Crystal & System & Functional & Remark & Result \\
\hline
surface-hydroxylated m-ZrO$_{2}$($\bar{1}$11) (4.5 OH_br/nm²) & C atom (bonded to H and 2 C; one of 3 alike) of intact adsorbed pyridine, coverage 0.75 per nm² & r2SCAN ΔSCF on r2SCAN+rVV10 geometries & not checked against measurements & core-level C 1s binding-energy shift (relative to C bonded to H and 2 C in gaseous pyridine, 1.39 and 1.39 Å from its heavy neighbours) -0.34 eV; initial-state part of the C 1s shift (relative to C bonded to H and 2 C in gaseous pyridine, 1.39 and 1.39 Å from its heavy neighbours) 0.73 eV; final-state (screening) part of the C 1s shift (relative to C bonded to H and 2 C in gaseous pyridine, 1.39 and 1.39 Å from its heavy neighbours) -1.07 eV \\
clean NiAl(110) slab & C atom (in a molecule with no bond to the surface; bonded to 3 H and C; one of 2 alike) of intact adsorbed Ru(EtCp)2, coverage 1.08 per nm² & RPBE ΔSCF on r2SCAN+rVV10 geometries & not checked against measurements; the hole is probably overscreened in this small cell & core-level C 1s binding-energy shift (relative to C bonded to 3 H and C in gaseous Ru(EtCp)2, after adding the adsorbate-free surface's work function) -0.96 eV \\
Si(100)-(2×1), with one H on each dimer atom & C atom (in C12H30HfN3; bonded to 2 H, N and C; one of 6 alike) of the adsorbed product of the step Si-H* + Hf(NEt2)4 → Si-Hf(NEt2)3* + HNEt2, coverage 0.85 per nm² & PBEsol ΔSCF on r2SCAN+rVV10 geometries & not checked against measurements; the product may have lower forms & core-level C 1s binding-energy shift (relative to C bonded to 2 H, N and C in gaseous Hf(NEt2)4) 0.15 eV \\
β-Si$_{3}$N$_{4}$(0001) slab terminated by 6.0 NH$_{2}$ and 6.0 NH per square nanometer of surface & C atom (in C8H11O2Si; bonded to H and 2 C; one of 5 alike) of the adsorbed product of the step N-H* + SiPh(OMe)3 → N-SiPh(OMe)2* + MeOH, coverage 0.67 per nm² & r2SCAN ΔSCF on r2SCAN+rVV10 geometries & not checked against measurements; the product may have lower forms & core-level C 1s binding-energy shift (relative to C bonded to H and 2 C in gaseous SiPh(OMe)3, 1.39 and 1.40 Å from its heavy neighbours) -1.07 eV; initial-state part of the C 1s shift (relative to C bonded to H and 2 C in gaseous SiPh(OMe)3, 1.39 and 1.40 Å from its heavy neighbours) -0.24 eV; final-state (screening) part of the C 1s shift (relative to C bonded to H and 2 C in gaseous SiPh(OMe)3, 1.39 and 1.40 Å from its heavy neighbours) -0.83 eV \\
bare C54-TiSi2(001) & C atom (bonded to 3 H and O) of intact adsorbed MeOH, coverage 0.64 per nm² & RPBE ΔSCF on r2SCAN+rVV10 geometries & not checked against measurements; the thin slab distorts; the surface is metastable, as it has a lower form & core-level C 1s binding-energy shift (relative to C bonded to 3 H and O in gaseous MeOH, after adding the adsorbate-free surface's work function) -1.51 eV \\
clean Ru(0001) & C atom (in CH3; bonded to 3 H, and to 3 Ru of the surface; one of 2 alike) of reacted InMe3 (split into CH3In (on Ru) and 2 × CH3 (on Ru)), coverage 0.99 per nm² & RPBE ΔSCF on r2SCAN+rVV10 geometries & not checked against measurements; other products may be lower & C 1s binding energy shift with respect to C bound to 3 H and one In in gaseous trimethylindium after addition of the adsorbate-free substrate's work function -0.23 eV \\
clean AlN(10$\bar{1}$0) slab & C atom (bonded to 3 H and C; one of 2 alike) of intact adsorbed iPrOH, coverage 1.08 per nm² & HSE06 ΔSCF on r2SCAN+rVV10 geometries & not checked against measurements; at best metastable, as a reacted form is lower & core-level C 1s binding-energy shift (relative to C bonded to 3 H and C in gaseous iPrOH) -0.15 eV \\
amorphous Al2O3 with 7.2 OH per nm² & C atom (in C12H31N4W; bonded to 3 H and N; 0.9 Å above the adsorbate-free surface's top heavy atom) of reacted W(NtBu)2(NMe2)2 (turned into C12H31N4W (with H from the slab, on O)), coverage 0.45 per nm² & HSE06 ΔSCF on r2SCAN+rVV10 geometries & not checked against measurements; one small patch, and a learned potential made the glass; the surface is metastable, as it has a lower form; other products may be lower & core-level C 1s binding-energy shift (relative to C bonded to 3 H and N in gaseous W(NtBu)2(NMe2)2) 0.70 eV \\
SiO$_{2}$ on 4H-SiC(0001) and (000-1) (model 2) & C atom (bonded to 4 Si at 1.81 to 1.99 Å; 1.8 Å from the defect's centre; 1.2 Å into the 4H-SiC from the interface at the Si face (0001) of 4H-SiC) at a Si dangling bond (backed by three C) (charge +1; 1.1 Å into the 4H-SiC from the interface at the Si face (0001) of 4H-SiC) in a stack & HSE06 ΔSCF & atoms' shifts narrowly missed their lab check; one small model of the interface & change in the same atom's C 1s binding energy on introducing the defect 0.99 eV \\
NH/TiN(111) (1 ML, bulk-continuation N sites) & C atom (in C6H18HfN3; bonded to 3 H and N; one of 6 alike) of the adsorbed product of the step N-H* + Hf(NMe2)4 → N-Hf(NMe2)3* + HNMe2, coverage 1.08 per nm² & RPBE ΔSCF on r2SCAN+rVV10 geometries & not checked against measurements; an idealized termination; the product may have lower forms; the hole is probably overscreened in this small cell & C 1s CLS (reference: C bonded to 3 H and N in gaseous Hf(NMe2)4, adsorbate-free surface WF added) -2.73 eV \\
clean Mo(110) & C atom (bonded to H and 2 C, and to Mo of the surface; C-C 1.44 to 1.47 Å, C-surface Mo 2.15 Å) of intact adsorbed thiophene, coverage 0.89 per nm² & r2SCAN ΔSCF on r2SCAN+rVV10 geometries & not checked against measurements; at best metastable, as a reacted form is lower & core-level C 1s binding-energy shift (relative to C bonded to H and 2 C in gaseous thiophene, after adding the adsorbate-free surface's work function) -1.78 eV; initial-state part of the C 1s shift (relative to C bonded to H and 2 C in gaseous thiophene, after adding the adsorbate-free surface's work function) 1.28 eV; final-state (screening) part of the C 1s shift (relative to C bonded to H and 2 C in gaseous thiophene, after adding the adsorbate-free surface's work function) -3.06 eV \\
bare Ge(100), with buckled dimers (p(2×2)) & C atom (in C2H5; bonded to 2 H and C, and to Ge of the surface) of reacted ZnEt2 (split into C2H5Zn (on Ge) and C2H5 (on Ge)), coverage 0.78 per nm² & PBEsol ΔSCF on r2SCAN+rVV10 geometries & not checked against measurements; other products may be lower & core-level C 1s binding-energy shift (relative to C bonded to 2 H, C and Zn in gaseous ZnEt2) -0.70 eV \\